{"compound": "monoclinic La5O5(O2)3", "space_group": "Cm, No. 8", "method": "DFT-r2SCAN", "shear modulus [GPa]": 36, "Young's modulus [GPa]": 97}
{"compound": "rhombohedral CoNi", "space_group": "R-3m, No. 166", "method": "DFT-r2SCAN", "shear modulus [GPa]": 107, "Young's modulus [GPa]": 277, "expt.": "CoNi (fcc, Fm-3m): shear modulus = 69.6 GPa, Young's modulus = 183.4 GPa (tensile test)"}
{"compound": "monoclinic LaTaO4", "space_group": "C2/c, No. 15", "method": "HSEsol, of the electrons alone, at long wavelengths", "refractive index": 2.037, "birefringence": 0.104}
{"compound": "Pd3Te", "space_group": "I-4", "system": "(110) surface", "method": "DFT-r2SCAN", "remark": "on (110), next to Pd", "barrier to splitting gaseous CH4 in r2SCAN [eV]": 1.27, "barrier to splitting adsorbed CH4 in r2SCAN [eV]": 1.35, "transition-state energy for splitting CH4 in r2SCAN [eV]": 1.27, "energy of CH4's fragments side by side in r2SCAN [eV]": 1.06}
{"compound": "tetragonal Fr2HgO2", "space_group": "I4/mmm, No. 139", "method": "r2SCAN+rVV10", "density [g/cm³]": 7.75, "energy above competing phases [meV/atom]": -231}
{"compound": "tetragonal Zr3TaN4", "space_group": "P4/mmm, No. 123", "method": "DFT-r2SCAN", "density [g/cm³]": 9.09, "energy above competing phases [meV/atom]": 119, "cohesive energy [eV/atom]": 7.21, "states at Fermi level [per eV per atom]": 0.34}
{"compound": "monoclinic Ni9V2O12", "space_group": "C2/m, No. 12", "method": "r2SCAN+U", "largest atomic moment [μB]": 1.66, "magnetisation [T]": 0.32, "lead of parallel spins over the best other order [meV per magnetic atom]": -63}
{"compound": "NaLiCa2Mn2V4(PO4)6", "space_group": "P1", "system": "neutral Mn vacancy, Mn-rich", "method": "r2SCAN+U", "defect formation energy [eV]": 1.32}
{"compound": "orthorhombic BaSi2O2N2", "space_group": "Pbcn, No. 60", "method": "DFT-r2SCAN", "net moment [μB per atom]": 0.00}
{"compound": "triclinic Sr23AgW7ReO48", "space_group": "P-1, No. 2", "method": "r2SCANh", "volume [Å³ per atom]": 14.6}
{"compound": "hexagonal Mg16Hf15CoB64", "space_group": "P6/mmm, No. 191", "method": "DFT-r2SCAN", "energy of formation [eV per atom]": -0.56}
{"compound": "trigonal K2La5In2Te6", "space_group": "P-3m1, No. 164", "method": "r2SCAN+rVV10", "volume [Å³ per atom]": 35.3}
{"compound": "tetragonal Re5RuAl7", "space_group": "P4/nmm, No. 129", "method": "DFT-PBEsol", "shear modulus [GPa]": 150, "Young's modulus [GPa]": 366}
{"compound": "Cr2O2(TeO3)", "space_group": "P-1", "method": "DFT-r2SCAN", "volume [Å³ per atom]": 12.4}
{"compound": "hexagonal Ge2NbN4", "space_group": "P63/mmc, No. 194", "method": "DFT-r2SCAN", "density [g/cm³]": 5.91, "cohesive energy [eV/atom]": 5.23, "states at Fermi level [per eV per atom]": 0.202}
{"compound": "PtRhTe3", "space_group": "P63mc", "method": "r2SCAN+rVV10", "volume [Å³ per atom]": 22.8}
{"compound": "tetragonal TlGa2AlAs4", "space_group": "I-4, No. 82", "method": "DFT-HSE06", "computed band gap [eV]": 0.88}
{"compound": "tetragonal Cs2MgI2Cl2", "space_group": "I4/mmm, No. 139", "method": "r2SCAN+rVV10", "energy of formation [eV per atom]": -1.97}
{"compound": "orthorhombic Ag2HgSiO4", "space_group": "Fmm2, No. 42", "method": "DFT-r2SCAN", "energy of formation [eV per atom]": -1.22}
{"compound": "orthorhombic Ca2LaYGa2O8(110) surface", "space_group": "Pmc21, No. 26", "method": "DFT-r2SCAN", "surface energy [J/m²]": 1.33}
{"compound": "triclinic GdHg16Be3PSe19(1-10) surface", "space_group": "P1, No. 1", "method": "DFT-r2SCAN", "surface energy [J/m²]": 0.25}
{"compound": "orthorhombic WMoTe4", "space_group": "Pmn21, No. 31", "method": "r2SCAN+rVV10", "energy of formation [eV per atom]": -0.20}
{"compound": "hexagonal LaPtP", "space_group": "P-6m2, No. 187", "method": "DFT-r2SCAN", "shear modulus [GPa]": 48, "Young's modulus [GPa]": 127}
{"compound": "triclinic Ni16CoSi7O32", "space_group": "P1, No. 1", "method": "r2SCAN+U", "density [g/cm³]": 5.00, "energy above competing phases [meV/atom]": 27}